Simulation summary

## Zr3Cu4Si2 in P-62m, As substituting for Si, 25% As
LDA (VWN) results
D(E) averaged from about 0.4 eV below to about 0.4 eV above EF: 0.427 states/eV per atom

## Ta2Mo in Fmmm, (001) surface, 13.6 Å film
GGA-PBE results
γ_surf: 2.50 J m⁻²